Simulation summary

compound	space group	case	method	remark	E_surf [J/m^2]
Se8S	P2/c	(100) surface	r2SCAN+rVV10	-	0.22
(001)-oriented monoclinic Li2MgNb4O8 surface	P2/m	-	r2SCAN	-	0.93
(11-20)-oriented rhombohedral O7Si2 surface	R-3m	-	r2SCAN	-	0.72
(010)-oriented orthorhombic BaNb2O6 surface	Pbam	-	r2SCAN+rVV10	-	0.94
Ca2Al3Si5	Pm	(101) surface	r2SCAN	-	0.88
(011)-oriented orthorhombic AlAs4GaGeHg surface	P222	-	r2SCAN	-	0.60
(100)-oriented cubic Br4CsTl3 surface	Pm-3m	-	r2SCAN+rVV10	-	0.15
(11-20)-oriented rhombohedral Cd6I3InSb4 surface	R3	-	r2SCAN+rVV10	-	0.35
(211)-oriented cubic FeSSe surface	P213	ISPIN = 1	r2SCAN+rVV10	may be polar	1.52
(010)-oriented monoclinic As2GeTe4 surface	Cm	-	r2SCAN+rVV10	-	0.46
(114)-oriented tetragonal Cr2Zr surface	I41/amd	-	r2SCAN	-	1.97
(110)-oriented cubic AgScSn surface	F-43m	-	r2SCAN	-	1.35
(001)-oriented tetragonal ordered Cd0.5Zn0.5Sb2 surface	P41	-	r2SCAN+rVV10	-	0.40
(114)-oriented tetragonal RuTa3 surface	P4/mmm	-	r2SCAN	-	3.05
(20-1)-oriented monoclinic Ga4Ge3O12 surface	C2/m	-	r2SCAN	-	0.96
(3-1-21)-oriented rhombohedral Be3F8LiNO surface	R3	-	r2SCAN+D3	-	0.31
(10-10)-oriented hexagonal CsS3Ta surface	P63/mmc	-	r2SCAN+rVV10	perhaps lowered by a distortion	0.25
(311)-oriented cubic CoFe2Mn surface	F-43m	-	r2SCAN	-	2.34
SrLaAlO4	I4mm	(110) surface	r2SCAN	-	1.32
(001)-oriented tetragonal DyNiSb2 surface	P4/nmm	ISPIN = 1	r2SCAN	-	0.77
(11-26)-oriented trigonal Au3Rb3Zn4 surface	P-3m1	-	LDA	-	0.55
(001)-oriented tetragonal CoGa8Ni surface	P4/mmm	ISPIN = 1	r2SCAN	-	0.72
(2-1-13)-oriented rhombohedral As2Ge3Pt4Te3 surface	R3	-	r2SCAN+rVV10	-	1.33
(010)-oriented orthorhombic Mg6Pd3Sn surface	Cmmm	-	r2SCAN	-	0.65
(10-16)-oriented trigonal C10Mo4Sc4TaTi surface	P-3m1	-	r2SCAN	-	1.67
ScVCoB6	Pmma	(210) surface, no spin	r2SCAN	-	2.44
(11-23)-oriented rhombohedral BiFeO6SrTi surface	R3	-	r2SCAN+U	-	1.09
(104)-oriented orthorhombic Be3Te4Zn surface	I212121	-	r2SCAN	-	0.39
(111)-oriented tetragonal Ag2Mg5P4 surface	I-42m	-	r2SCAN	-	0.76
(105)-oriented tetragonal Pd2Sb2SrTi surface	I-42d	-	r2SCAN	may be polar	0.88
(010)-oriented triclinic O5Rb3Re surface	P-1	-	r2SCAN	-	0.22
(130)-oriented tetragonal Bi2Pb12Se15 surface	I4/m	-	r2SCAN+rVV10	-	0.34